monoclinic C$_{14}$H$_8$Fe$_2$N$_2$O$_8$Se$_2$ (P2$_1$) / r2SCAN+rVV10 / nearest neighbours (H–C) 1.08 Å / nearest neighbours (C–O) 1.15 Å / nearest neighbours (N–O) 1.23 Å / nearest neighbours (N–C) 1.38 Å / nearest neighbours (Fe–C) 1.75 Å / nearest neighbours (C–Se) 2.01 Å
hexagonal LaMgAl (P6$_3$/mmc) / r²SCAN / colour CIELAB (L*) 83 / colour CIELAB (a*) -2 / colour CIELAB (b*) -3 / colour CIELAB (C*) 3
monoclinic Zr$_3$CoNi (C2/m) / r²SCAN / mean Bader basin volume (Zr) 16.6 Å³ / mean Bader basin volume (Co) 19.3 Å³ / mean Bader basin volume (Ni) 19.7 Å³
tetragonal Y$_{11}$In$_6$Ge$_4$ (I4/mmm) / r²SCAN / states at the Fermi level 0.39 per eV per atom
orthorhombic Ru$_5$Rh$_3$ (Pmm2), 99Ru Mössbauer spectrum / r²SCAN / mean isomer shift against Ru metal 0.01 mm/s
tetragonal LaCu$_2$Ga$_2$ (P4/nmm) / r²SCAN / interband ε2 (0.5 eV) 71 / interband ε2 (0.75 eV) 41 / interband ε2 (1 eV) 30 / interband ε2 (1.25 eV) 24 / interband ε2 (1.5 eV) 18 / interband ε2 (2 eV) 12
tetragonal Sr$_2$Pd$_4$CuP$_3$ (P$\bar{4}$m2) / r²SCAN / interband ε2 (3 eV) 7.0 / interband ε2 (5 eV) 5.8
K2Ag2TiTe4 (C222) / r2SCAN+rVV10 / mean Bader basin volume (K) 23.4 Å³ / mean Bader basin volume (Ag) 24.1 Å³ / mean Bader basin volume (Ti) 12.1 Å³ / mean Bader basin volume (Te) 45.3 Å³
monoclinic Er$_2$CoGe$_2$ (C2/m) / r²SCAN / formation energy -0.78 eV per atom
triclinic C$_{16}$H$_{26}$Cl$_4$N$_2$O$_8$Pt (P$\bar{1}$) / r2SCAN+rVV10 / electron density of states mass 5.9 m_e / effective density of conduction states at 300 K 3.6e+20 per cm³ / distance to the next conduction band 0.03 eV / hole mass 5.8 m_e / hole density of states mass 7.5 m_e / effective density of valence states at 300 K 5.2e+20 per cm³
monoclinic AgCuZrTe$_3$ (C2/m) / HSE06 / calculated least direct gap 0.81 eV / calculated band gap with spin-orbit coupling 0.53 eV / calculated least direct gap with spin-orbit coupling 0.68 eV
monoclinic Ca$_2$Au$_7$Al$_3$ (P2/m) / r²SCAN / states at the Fermi level per eV per atom of its element (Ca 3d) 0.36 / states at the Fermi level per eV per atom of its element (Au 5d) 0.093 / states at the Fermi level per eV per atom of its element (Al 3p) 0.53
monoclinic Ba$_2$Pd(PO$_4$)$_2$ (C2/m) / r²SCAN / electron mass (along b) 0.84 m_e
trigonal Mg$_6$Ir$_2$Pt (P$\bar{3}$m1) / r²SCAN / states at the Fermi level 0.20 per eV per atom
triclinic C$_{11}$H$_8$Cl$_2$N$_2$OS (P$\bar{1}$) / r2SCAN+rVV10 / distance to the next valence band 0.06 eV
monoclinic TlCoTiS$_3$ (P2$_1$/m) / r²SCAN / distance to the next valence band of its spin 0.20 eV